Simulation summary

HSE06 ΔSCF on r²SCAN+rVV10 geometries run on bare GaAs(110), surface As atom (bonded to H and 3 Ga; 0.4 Å below the adsorbate-free surface's top heavy atom) beside the adsorbed product of the step H2O → OH* + H* (H2O dissociates at a bond to H), coverage 0.74 per nm² (remark: its lab check passed, but had no case like this; the product may have lower forms) finished: core-level As 3d5/2 binding-energy shift (relative to the substrate's own line) = 0.59 eV